According to HSE06 hybrid DFT, BaYbLuNiO5 (Imm2, No. 44) has a mean distance from Lu to its 7 nearest neighbours of 2.318 Å.